DFT results

At the HISS+SOC level, Ag3AuAl4 (space group No. 123) shows a computed band gap E_g of 0.00 eV.
According to rVV10, RuSeF (space group No. 156) has an elastic stiffness constant C12 of 41.58 GPa, an elastic stiffness constant C13 of 35.18 GPa, an elastic stiffness constant C33 of 61.81 GPa, an elastic stiffness constant C44 of 18.86 GPa, a highest spin magnetic moment among all atomic sites of 0.918 μ_B and a ν_H of 0.324.
According to DFT-PBEsol, MgZnHg4Se4Te2 (space group No. 8) (at 8 GPa) has a lowest zone-centre optic mode frequency (negative when imaginary) of 19.22 cm^-1.
At the PET-MAD-S 1.6 (machine-learned potential) level, Al5PAs2Sb2 (space group No. 160) (remark: without LO-TO splitting) shows a highest optical phonon frequency at Γ of 426 cm^-1.
At the DFT-PBEsol level, SnHfF6 (space group Fm-3m) (remark: without LO-TO splitting) shows a highest optical phonon frequency at Γ of 621 cm^-1.
According to DFT-r2SCAN, ordered Ta1.5Nb0.5Mo (space group No. 123) has a phonon resistivity ρ_ph perpendicular to c at T = 300 K of 11.72 micro-ohm cm, an e-ph resistivity at 300 K (I ∥ c) of 21.00 micro-ohm cm, an electron-phonon coupling strength λ of 0.641 and a 300 K electron mean free path of 5.734 nm.
According to DFT (LDA), HfTiGe (space group No. 46) has a formation enthalpy of -0.65 eV per atom.
According to PET-OMAD-S+D3(BJ) (machine-learned potential), LaYSe4 (space group No. 12) has a V/N of 26.3 A^3/atom.
According to DFT-HSE06, Zn2ScPd2 (space group No. 12) (keeping the Mg2ScPd2 lattice) has a lowest zone-centre optic mode frequency (negative when imaginary) of 41.43 cm^-1.
According to MACE-MPA-0 (machine-learned potential), Ti3InC (space group No. 65) has a V/N of 15.9 A^3/atom.
At the DFT-r2SCAN level, ordered Zn0.5Cd0.5Se (space group No. 8) (at 1 GPa) shows a unit cell dimension a of 13.72 Å, a unit-cell parameter b of 4.121 Å, a lattice constant c of 7.228 Å, a crystallographic density D_x of 5.535 g/cm³, a mean nearest-neighbor separation of 2.490 Å and a ⟨d⟩ from the Zn site to its 4 NNs of 2.454 Å.
At the DFT-PBEsol level, LaNiZnAl (space group No. 160) shows a formation enthalpy of -0.41 eV per atom.